Calculated properties

When Mo [No. 229] ((001) biaxial strain, ε = +1.5%) is calculated with EAM (force field), the energy relative to the unstrained cell is 10.79 meV/atom and the mean in-plane stress, positive in tension is 7.245 GPa.
We ran PBE+D3(BJ) on VOF3 [No. 14] ((010) biaxial strain, ε = +0.75%) and found that its energy relative to the unstrained cell is -0.141 meV/atom and its mean in-plane stress, positive in tension is 0.288 GPa.
When FeNi5O6 [C2/m] (+2% biaxial strain in the (001) plane) is calculated with SevenNet-0 (machine-learned potential) (remark: not the ground state), the energy relative to the unstrained cell is 5.780 meV/atom and the mean in-plane stress, positive in tension is 4.862 GPa.
We ran DFT (PBEsol) on Ti2SO [No. 44] (uniaxial [100] strain of -2%) and found that its energy relative to the unstrained cell is 4.779 meV/atom and its uniaxial stress, positive in tension is -6.237 GPa.
When CdZnSeTe [P3m1] (+2.25% biaxial strain in the (11-20) plane) is calculated with PET-OMAD-S (machine-learned potential), the energy relative to the unstrained cell is 7.401 meV/atom and the mean in-plane stress, positive in tension is 1.856 GPa.
When Zn3CoMnBe3 [No. 115] (under +4.5% shear between [110] and [001]) is calculated with MACE-MPA-0 (machine-learned potential), the energy relative to the unstrained cell is 6.884 meV/atom and the shear stress is 4.448 GPa.
When CoCuAl3 [I4mm] (-2% biaxial strain in the (001) plane) is calculated with DFT (PBEsol) (remark: doubtful), the energy relative to the unstrained cell is 5.493 meV/atom.
We ran rSCAN on Sn4GeSi3 [No. 25] ((010) biaxial strain, ε = -2.4%) and found that its energy relative to the unstrained cell is 13.48 meV/atom and its mean in-plane stress, positive in tension is -3.270 GPa.